First-principles data

At the PBEsol level, the Σ5 (001) twist grain boundary in bcc Nb (remark: not checked against measurements) shows a work of separation of the interface of 3.96 J m-2.
At the r2SCAN level, the boundary of a (112̄5) twin in WC (structure type WC) (remark: not checked against measurements) shows a work of separation of the interface of 5.22 J m-2.